Computed values

reaction Si2H3(g) + e⁻ → SiHSiH⁺(g) + H(g) + 2e⁻, parent molecule: disilenyl radical by ωB97M-V//ωB97X-D3(BJ) (remark: not checked against measurements) → reaction threshold energy from thermochemistry at 0 K 10.05 eV
zinc-blende-type GaN alloyed with Y at a cation fraction of 16.7%, fully relaxed, single Ga40Y8N48 SQS by DFT (PBEsol) (remark: not checked against measurements) → a-axis length 4.617 Å
the first intermediate in the aqueous cleavage of the Ti-O bond of Ti(OH)3-OTi(OH)3 (a cluster model of TiO2) by HF with H3O⁺, 3 further explicit waters, etchant at 1 mol/L, its parts already together, a path on which the metal first binds the new group; at this point: with the bond whole and a new group other than water on the metal by B3LYP-D4/C-PCM → d(Ti–O) for the bond to the leaving group 1.820 Å, Ti-F bond length (entering group) 1.824 Å, angle of the new bond relative to the bond to the leaving group 102 °
a-In–Ga–Zn–O with cation ratio In:Ga:Zn = 3:1:2, O atom (bonded to 3 In; 2.48 Å from the defect) at an O vacancy (charge +2; the missing O was bonded to 3 In and 1 Zn; nearest metals In at 2.4 Å, In at 2.4 Å, In at 2.4 Å, Zn at 2.9 Å and In at 3.2 Å) by LAK on r2SCAN geometries (remark: such values missed their lab check; a learned potential made the glass) → ¹⁷O quadrupole coupling constant (C_Q) 6.10 MHz
Sn_Mo defect 0.7 Å below the Mo(111) surface by BEEF-vdW on rescaled rev-vdW-DF2 geometries (remark: the same calculation in rev-vdW-DF2 missed its lab check on pure metals) → E_sub (Sn replacing Mo, solid α-Sn and solid Mo references) -0.50 eV, segregation energy relative to the equivalent site 5.2 Å below the surface (negative if this site is favored) -1.61 eV
6-atom copper cluster adsorbed on the hydrogen-passivated 4H-SiC(0001) surface (one H per outermost Si), most stable cluster geometry obtained, surface reaction not included by r2SCAN+rVV10 (remark: this method missed its lab check; rests on an intact structure that is metastable against reacting with the surface) → Eb = [n E_adatom/slab − E_cluster/slab − (n − 1) E_slab]/n 1.60 eV, dissociation energy for loss of one atom as an isolated adatom 2.36 eV, energy per atom relative to the bulk metal 1.79 eV, binding energy per atom relative to free atoms (positive = bound) 2.35 eV, E_frag (4 + 2 atoms, fragments adsorbed) 2.49 eV, E_frag (3 + 3 atoms, fragments adsorbed) 2.70 eV
hydroxylated α-cristobalite SiO2(101) (single silanols, 4.9 OH/nm²), reaction O-Zr(C5H5)(NMe2)2* + NH2 → O-Zr(C5H5)(NMe2)(NMeCH2)* + NH3 (hydrogen abstraction by a radical; following O-H* + ZrCp(NMe2)3 → O-Zr(C5H5)(NMe2)2* + HNMe2; the grafted Zr is bonded to one O of the surface), 1.63 nm² supercell by HSE06-D3(BJ)//r2SCAN+rVV10 (remark: not checked against measurements) → reaction energy with reactants and products at infinite separation -0.83 eV, overall reaction energy at the most favourable site found (isolated reactants → isolated products) -0.87 eV, net energy change for adsorption plus surface reaction, starting from separated reactants and excluding product desorption -1.49 eV, desorption energy of the gaseous byproduct 0.67 eV
silicon (amorphous, hydrogenated, 10 at.% H, cell formula H12Si108), reaction Si-Si + H2O → Si-OH + H-Si of one molecule with one Si-Si bond, at one 2.45 Å bond picked for a low transition state, with the attacked Si bonded to 1 H and 3 Si, and the leaving Si to 4 Si at angles of 109°, 119° and 122° to the bond by r2SCAN+rVV10 (remark: a learned potential made the glass; some cells of the glass have a lower form; includes a settling of the glass itself) → ZPE correction to the reaction energy (from the gas-phase molecule and pristine glass) -0.01 eV
Al2Cu in I4/mcm, Ni replacing Al (NiAl) by RPBE on r2SCAN geometries (remark: not checked against measurements) → Ni impurity formation energy, referenced to bulk Ni and bulk Al 0.26 eV
monoclinic Ga2O3, vacant Ga lattice site, tetrahedral Ga position, defect charge -3, defect conc. 1E20/cm³, carrier–phonon scattering omitted, directional avg. by r2SCAN + T-matrix and Boltzmann transport (remark: this method missed its lab check on dopants that give free carriers; the defect's scattering is probably a little low; the change in the bonds probably reaches beyond the atoms calculated; a lower structure may have been missed; this charge state may not be the stable one) → lattice thermal conductivity κL at 200 K 19.6 W/m-K, lattice thermal conductivity κL at 400 K 10.5 W/m-K, lattice thermal conductivity κL at 600 K 7.32 W/m-K
substitutional Mg–Hf pair on Al sites at the 180° (21-30) domain wall of wurtzite AlN, IDB* inversion domain boundary, kinks every 2½ unit cells, wall step by motion of these kinks, defect charge 0, positions (0.333, 0.667, 0) and (-0.667, -0.333, 0) in units of the nonpolar parent's lattice vectors, 1 defect per 82 Å² of wall by HSE06 on r2SCAN+rVV10 geometries (remark: not checked against measurements) → domain-wall binding energy of the defect (positive = bound) 0.049 eV, abs(ΔE) between the two domains 0.000 eV
GeSi3 in P-4m2, Sb replacing Ge (SbGe), ordered compound, μi set to the pure elements by rev-vdW-DF2 with HSE06 band edges (remark: not checked against measurements) → defect formation energy with EF halfway between the VBM and CBM 0.80 eV, most stable charge state with the Fermi level at midgap 1 e
Si, substitutional As dopant (AsSi), charge state +1, free-carrier scattering neglected by HSE06 (partly with r2SCAN force constants) + T-matrix and Boltzmann transport (remark: the same calculation in r2SCAN missed its lab check on dopants that give free carriers) → lattice contribution to the thermal conductivity at room temperature with 1 × 10¹⁷ defects per cm³ 174 W/m-K, phononic thermal conductivity at room temperature with 1 × 10¹⁸ defects per cubic centimeter 172 W/m-K, 300 K lattice thermal conductivity at a defect density of 1E19 cm-3 158 W/m-K, lattice thermal conductivity κL (300 K, 1e20 defects/cm³) 107 W/m-K, lattice part of the thermal conductivity at room temperature with 1 × 10²¹ defects per cm³ 45.0 W/m-K
HfO2-on-SiO2 dielectric stack on the (001) surface of silicon, Si atom (bonded to 3 O at 1.62 to 1.67 Å and 1 Si at 2.39 Å; 1.3 Å from the defect's centre; 2.5 Å into the amorphous SiO2 from the Si/SiO2 interface at the channel's lower face) at an O vacancy (charge 0; 2.2 Å into the amorphous SiO2 from the Si/SiO2 interface at the channel's lower face) in a stack by PBEsol ΔSCF on HSE06 geometries (remark: atoms' shifts narrowly missed their lab check; one small model of the interface; the frozen core made Si's shifts 12% too large in test molecules; includes this model's interface dipole) → Si 2p core-level binding-energy shift ΔEB from the average peak position inside the pristine silicon 2.25 eV, Si 2p initial-state shift with respect to the average binding energy in the interior of the silicon without the defect 0.79 eV, ΔBE(Si 2p), final-state term, w.r.t. mean line inside defect-free Si 1.46 eV
polar dissociation of an isolated ZnCl2(AsH3) molecule to ZnCl2⁻ and AsH3⁺ by electron impact by ωB97M-V//ωB97X-D3(BJ) (remark: not checked against measurements) → reaction threshold energy from thermochemistry at 0 K 8.90 eV
the gas-phase dissociative electron attachment e⁻ + GeO(OH) → Ge(OH)⁻ + O by r2SCAN-D4//ωB97X-D3(BJ) (remark: not checked against measurements) → reaction threshold energy from thermochemistry at 0 K 3.60 eV
an O vacancy in amorphous In-Zn oxide (In:Zn = 1:3) by r2SCAN meta-GGA (remark: a learned potential made the glass; probably too shallow; leaves out levels buried in the valence band; some of its traps are shallow in r2SCAN, and may ionise in a larger cell) → site-to-site spread (SD) of the occupied defect Kohn-Sham eigenvalue, charge state 0 0.24 eV
anatase TiO2 with 4 Al for Ti and 2 O vacancies in 8 formula units, lowest arrangement found, stress-free, space group P1 by r2SCAN+rVV10 (remark: not checked against measurements; the anatase cell is probably only metastable; the anatase cell is partly reconstructed) → average Ti bond length 1.885 Å, effective CN of Ti atoms 4.7, average Al bond length 1.831 Å, effective CN of Al atoms 4.7
gaseous TiH3(SH)⁺, doublet, rearranged, cation of: trihydrido(sulfanyl)titanium by ωB97X-D3(BJ) → shortest Ti–H interatomic distance 1.663 Å, Ti–S interatomic distance 2.210 Å
TaCl3⁻(g) → TaCl2⁻(g) + Cl(g) by ωB97M-V//ωB97X-D3(BJ) (remark: not checked against measurements; a ground state's spin is unsure) → dissociation energy (T = 0 K) 4.53 eV
a-In–Ga–Zn–O with cation ratio In:Ga:Zn = 1:2:1, O atom (of a hydroxyl; neighbours In at 2.17 Å (which has 6 O), In at 2.21 Å (6 O), In at 2.63 Å (5 O); H at 0.972 Å; 0.97 Å from the defect) at an O vacancy holding two H (charge +2; as one H on metal and a hydroxyl; the missing O was bonded to 2 In, 1 Ga and 1 Zn; nearest metals Zn at 2.0 Å, Ga at 2.1 Å, In at 2.5 Å, In at 2.9 Å and Ga at 3.2 Å) by r2SCAN meta-GGA (remark: not checked against measurements; a learned potential made the glass; without the cell's charged background, about 0.2 eV higher per unit of positive charge; with the core hole its sign may differ) → O 1s binding energy shift in the initial-state approximation, relative to the O mean in the pristine film 0.83 eV, initial-state chemical shift of the O 1s XPS binding energy from the same atom's defect-free value 1.16 eV
dissociation of MoO2Cl2* into MoO2Cl* and Cl* on the Si-terminated (112) surface of tetragonal MoSi2 precovered with 4.8 Cl atoms/nm², surface cell area 1.24 nm² by harmonic transition-state theory on RPBE//rev-vdW-DF2 (remark: the surface itself rearranges; the layer rearranges into a higher form than its reference, and a lower one may exist; may be too fast, as any rise to the separated fragments isn't counted) → log10 of the reactive sticking coefficient at 300 °C, neglecting site blocking by the layer -18.0
a-InGaZnO4 at a low density of 5.53 g/cm³, O atom (neighbours Ga at 1.85 Å (which has 4 O), Zn at 2.06 Å (5 O), In at 2.18 Å (5 O); 1.74 Å from the defect) at an O vacancy (charge +2; the missing O was bonded to 2 In and 2 Zn; nearest metals In at 2.0 Å, Zn at 2.5 Å, In at 2.6 Å, Zn at 3.1 Å and Zn at 3.3 Å) by r2SCAN meta-GGA (remark: not checked against measurements; a learned potential made the glass; includes a lasting rearrangement of the glass; without the cell's charged background, about 0.2 eV higher per unit of positive charge; with the core hole its sign may differ) → O 1s binding energy shift in the initial-state approximation, relative to the O mean in the pristine film 0.34 eV, initial-state chemical shift of the O 1s XPS binding energy from the same atom's defect-free value 0.69 eV
Ta(NtBu)(NEt2)3 adsorbed on hydroxylated monoclinic HfO2(-111), with 2.3 terminal OH and 2.3 bridging OH per nm², coverage 0.57 per nm², reacted: TaC16H40N4 (with H from the surface, on O) by ωB97M-V//r2SCAN+rVV10 (remark: not checked against measurements; other products may be lower) → adsorption energy with surface reaction, referenced to the gas-phase molecule (exothermic negative) -1.90 eV
dipolar dissociation (DD) channel e⁻ + Ge(SiH3)2 → [SiH3]⁻ + [Ge(SiH3)]⁺ + e⁻ (gas phase) by CCSD(T)//ωB97X-D3(BJ) (remark: not checked against measurements) → reaction threshold energy from thermochemistry at 0 K 8.63 eV
GaN, Pb replacing Ga (PbGa), spin magnetic moments of 1 and 0 μB in charge states 0 and -1, respectively by HSE06 hybrid DFT (remark: such values missed their lab check) → structural relaxation energy of the q = 0 state from the atomic positions of the q = -1 state 0.69 eV, dimensionless Huang–Rhys coupling constant S for the defect relaxing in charge state 0 from its charge -1 geometry 15, effective phonon frequency ħΩ for charge state 0 in the 0/-1 configuration coordinate diagram 41 meV, structural relaxation energy of the q = -1 state from the atomic positions of the q = 0 state 0.56 eV, dimensionless Huang–Rhys coupling constant S for the defect relaxing in charge state -1 from its charge 0 geometry 13, effective phonon frequency ħΩ for charge state -1 in the 0/-1 configuration coordinate diagram 35 meV
H at the coincidence interface of Ir(111) with Ti-terminated TiN(111), one solute atom per 1.02 nm², matched at 16:13 surface cells, rotated by 13.9°, TiN strained by 0.8% and 0.8% by DFT (PBEsol) (remark: the same calculation in r2SCAN missed its lab check; an idealized interface, with no sites tried inside the TiN; the conductor would break within itself first) → Rice-Wang embrittlement energy per solute atom, signed negative for embrittlers and positive for cohesion enhancers, solute ending up on the Ir fracture surface -0.68 eV
a-In–Ga–Zn–O with cation ratio In:Ga:Zn = 5:1:6, Ga atom (bonded to 5 O; to 4 O without the defect; 2.53 Å from the defect) at interstitial H (charge -1; as a hydroxyl; nearest metals Zn at 2.4 Å, Ga at 2.5 Å, Zn at 2.6 Å, In at 2.8 Å and In at 3.0 Å) by r2SCAN meta-GGA (remark: not checked against measurements; a learned potential made the glass; it may ionize in a larger cell; metals trap two of the electrons, and in HSE06 such forms are almost never as stable as charge +1; without the cell's charged background, about 0.2 eV higher per unit of positive charge; with the core hole its sign may differ) → Ga 1s binding energy shift in the initial-state approximation, relative to the Ga mean in the pristine film -0.05 eV, initial-state chemical shift of the Ga 1s XPS binding energy from the same atom's defect-free value -0.25 eV
atomic O overlayer on the mixed Sc/Si termination of ScSi(010) (axis convention c < a < b), surface cell area 1.16 nm² by optB88-vdW//rev-vdW-DF2 (remark: not checked against measurements; lies above a mixture of thinner and denser layers in rev-vdW-DF2; the program warned about an electronic state) → mean energy of formation per adsorbate from O2(g) at 5.2 per nm² -4.25 eV, mean energy of formation per adsorbate from O2(g) at 6.9 per nm² -4.30 eV
gas-phase abstraction Ir(MeCp)(chd) + CH3 → Ir(cyclo[C(CH2)CHCHCHCH])(chd) + CH4, chd: 1,3-cyclohexadiene by ωB97X-D3(BJ) → ΔS_rxn at 298 K and 1 bar -7.9 J/(mol K), ΔZPE of reaction 3.6 kJ mol⁻¹
aluminum- and germanium-doped Pca2_1 ZrO2 with the two dopants on 6.25% and 3.12% of the cation sites respectively and 1.56% of the O sites vacant for charge compensation, fully relaxed, single Zr29Al2GeO63 SQS by r2SCAN+rVV10 (remark: not checked against measurements; the polar phase is strongly distorted) → a-axis length 5.263 Å, lattice constant b 5.024 Å, unit-cell dimension along the c axis 5.065 Å
an isolated pair of neutral Ti and Ir atoms, lowest electronic state found, relative to the separate atoms by scalar-relativistic MP2 (remark: not checked against measurements; lacks spin-orbit coupling, which matters here; far from CCSD(T), as second order isn't enough) → pair interaction energy at an interatomic distance of 1.3 Å 20.28 eV, pair interaction energy at an interatomic distance of 1.4 Å 7.406 eV, pair interaction energy at an interatomic distance of 1.5 Å -0.373 eV, pair interaction energy at an interatomic distance of 1.6 Å -4.885 eV, pair interaction energy at an interatomic distance of 1.8 Å -8.373 eV